{"formula": "Re grown pseudomorphically on Al(110)", "xc": "DFT (PBEsol)", "remark": "the same calculation in r2SCAN+rVV10 missed its lab check on wetting", "energy per atom to add ML 1, referenced to strain-free bulk metal (negative if wetting) [eV]": 1.36, "energy change per atom on transferring metal from its unstrained bulk to monolayer 2 [eV]": 0.34, "energy change per atom on transferring metal from its unstrained bulk to monolayer 3 [eV]": -0.19, "γ(1 ML/substrate) − γ(bare substrate), with μ_metal = E_bulk [J m⁻²]": 1.91, "Eb(1 ML) = (E_slab + N E_atom − EML/slab)/N [eV]": 7.43, "energy cost per atom of placing the first monolayer in the second layer, with the substrate's top layer above it [eV]": -1.35}
{"formula": "pseudomorphic V on bare θ-TaN(0001), ending in Ta", "xc": "r2SCAN+rVV10", "remark": "this method missed its lab check on wetting; the slab's magnetism may be an artefact", "energy per atom to add ML 1, referenced to strain-free bulk metal (negative if wetting) [eV]": -0.03, "energy change per atom on transferring metal from its unstrained bulk to monolayer 2 [eV]": -0.04, "energy change per atom on transferring metal from its unstrained bulk to monolayer 3 [eV]": 0.21, "γ(1 ML/substrate) − γ(bare substrate), with μ_metal = E_bulk [J m⁻²]": -0.06, "Eb(1 ML) = (E_slab + N E_atom − EML/slab)/N [eV]": 4.94}
{"formula": "Mg grown pseudomorphically on Mo(100)", "xc": "DFT (PBEsol)", "remark": "the same calculation in r2SCAN+rVV10 missed its lab check on wetting", "energy per atom to add ML 1, referenced to strain-free bulk metal (negative if wetting) [eV]": -1.20, "energy change per atom on transferring metal from its unstrained bulk to monolayer 2 [eV]": 0.04, "energy change per atom on transferring metal from its unstrained bulk to monolayer 3 [eV]": 0.05, "γ(1 ML/substrate) − γ(bare substrate), with μ_metal = E_bulk [J m⁻²]": -1.97, "Eb(1 ML) = (E_slab + N E_atom − EML/slab)/N [eV]": 2.92, "energy cost per atom of placing the first monolayer in the second layer, with the substrate's top layer above it [eV]": 3.04}
{"formula": "Pt grown pseudomorphically on Ta(100)", "xc": "RPBE", "remark": "the same calculation in r2SCAN+rVV10 missed its lab check on wetting", "energy per atom to add ML 1, referenced to strain-free bulk metal (negative if wetting) [eV]": -1.82, "energy change per atom on transferring metal from its unstrained bulk to monolayer 2 [eV]": -0.15, "energy change per atom on transferring metal from its unstrained bulk to monolayer 3 [eV]": 0.33, "γ(1 ML/substrate) − γ(bare substrate), with μ_metal = E_bulk [J m⁻²]": -2.61, "Eb(1 ML) = (E_slab + N E_atom − EML/slab)/N [eV]": 6.64, "energy cost per atom of placing the first monolayer in the second layer, with the substrate's top layer above it [eV]": 1.23}
{"formula": "epitaxial Al film lattice-matched in plane to the bare ZrN(100) substrate", "xc": "RPBE", "remark": "the same calculation in r2SCAN+rVV10 missed its lab check on wetting", "energy per atom to add ML 1, referenced to strain-free bulk metal (negative if wetting) [eV]": 0.19, "energy change per atom on transferring metal from its unstrained bulk to monolayer 2 [eV]": 0.17, "energy change per atom on transferring metal from its unstrained bulk to monolayer 3 [eV]": 0.20, "γ(1 ML/substrate) − γ(bare substrate), with μ_metal = E_bulk [J m⁻²]": 0.29, "Eb(1 ML) = (E_slab + N E_atom − EML/slab)/N [eV]": 2.97}
{"formula": "pseudomorphic Os on Pt(100)", "xc": "DFT (PBEsol)", "remark": "the same calculation in r2SCAN+rVV10 missed its lab check on wetting", "energy per atom to add ML 1, referenced to strain-free bulk metal (negative if wetting) [eV]": 1.25, "energy change per atom on transferring metal from its unstrained bulk to monolayer 2 [eV]": -0.26, "energy change per atom on transferring metal from its unstrained bulk to monolayer 3 [eV]": 0.44, "γ(1 ML/substrate) − γ(bare substrate), with μ_metal = E_bulk [J m⁻²]": 2.60, "Eb(1 ML) = (E_slab + N E_atom − EML/slab)/N [eV]": 8.21, "energy cost per atom of placing the first monolayer in the second layer, with the substrate's top layer above it [eV]": -1.15}
{"formula": "Ti grown pseudomorphically on Au(111)", "xc": "rev-vdW-DF2", "remark": "the same calculation in r2SCAN+rVV10 missed its lab check on wetting", "energy per atom to add ML 1, referenced to strain-free bulk metal (negative if wetting) [eV]": 0.30, "energy change per atom on transferring metal from its unstrained bulk to monolayer 2 [eV]": -0.25, "energy change per atom on transferring metal from its unstrained bulk to monolayer 3 [eV]": 0.08, "γ(1 ML/substrate) − γ(bare substrate), with μ_metal = E_bulk [J m⁻²]": 0.64, "Eb(1 ML) = (E_slab + N E_atom − EML/slab)/N [eV]": 5.09, "energy cost per atom of placing the first monolayer in the second layer, with the substrate's top layer above it [eV]": -1.00}
{"formula": "Os grown pseudomorphically on Cu(111)", "xc": "r2SCAN+rVV10", "remark": "this method missed its lab check on wetting", "energy per atom to add ML 1, referenced to strain-free bulk metal (negative if wetting) [eV]": 1.16, "energy change per atom on transferring metal from its unstrained bulk to monolayer 2 [eV]": 0.70, "energy change per atom on transferring metal from its unstrained bulk to monolayer 3 [eV]": 0.78, "γ(1 ML/substrate) − γ(bare substrate), with μ_metal = E_bulk [J m⁻²]": 3.37, "Eb(1 ML) = (E_slab + N E_atom − EML/slab)/N [eV]": 7.41, "energy cost per atom of placing the first monolayer in the second layer, with the substrate's top layer above it [eV]": 0.04}
{"formula": "epitaxial Fe lattice-matched in-plane to TiN(111), with a full layer of O at the positions of the next N atoms", "xc": "rev-vdW-DF2", "remark": "the same calculation in r2SCAN+rVV10 missed its lab check on wetting; an idealized termination", "energy per atom to add ML 1, referenced to strain-free bulk metal (negative if wetting) [eV]": 1.78, "energy change per atom on transferring metal from its unstrained bulk to monolayer 2 [eV]": -0.03, "energy change per atom on transferring metal from its unstrained bulk to monolayer 3 [eV]": 0.74, "γ(1 ML/substrate) − γ(bare substrate), with μ_metal = E_bulk [J m⁻²]": 3.69, "Eb(1 ML) = (E_slab + N E_atom − EML/slab)/N [eV]": 3.25}
{"formula": "Cu grown pseudomorphically on Ir(110)", "xc": "rev-vdW-DF2", "remark": "the same calculation in r2SCAN+rVV10 missed its lab check on wetting", "energy per atom to add ML 1, referenced to strain-free bulk metal (negative if wetting) [eV]": -0.62, "energy change per atom on transferring metal from its unstrained bulk to monolayer 2 [eV]": -0.05, "energy change per atom on transferring metal from its unstrained bulk to monolayer 3 [eV]": 0.09, "γ(1 ML/substrate) − γ(bare substrate), with μ_metal = E_bulk [J m⁻²]": -0.95, "Eb(1 ML) = (E_slab + N E_atom − EML/slab)/N [eV]": 4.22, "energy cost per atom of placing the first monolayer in the second layer, with the substrate's top layer above it [eV]": 1.00}
{"formula": "Ag grown pseudomorphically on Al(100)", "xc": "RPBE", "remark": "the same calculation in r2SCAN+rVV10 missed its lab check on wetting", "energy per atom to add ML 1, referenced to strain-free bulk metal (negative if wetting) [eV]": -0.17, "energy change per atom on transferring metal from its unstrained bulk to monolayer 2 [eV]": 0.04, "energy change per atom on transferring metal from its unstrained bulk to monolayer 3 [eV]": -0.02, "γ(1 ML/substrate) − γ(bare substrate), with μ_metal = E_bulk [J m⁻²]": -0.34, "Eb(1 ML) = (E_slab + N E_atom − EML/slab)/N [eV]": 2.19, "energy cost per atom of placing the first monolayer in the second layer, with the substrate's top layer above it [eV]": 0.21}